compound	symmetry	case	functional	remark	formation energy [eV]
ordered Sn0.375Si0.125Ge0.5	Amm2	V_{Ge}⁰ defect (site 3 of 3), 32 atoms per supercell, pure elements as reference	DFT (r2SCAN)	-	1.82
Ga6AlAsSb6	R3m	Al_{Sb}⁰ defect (site 5 of 6), 42 atoms per supercell, pure elements as reference	WC	doubtful: it includes the strain energy of another functional's geometry	1.51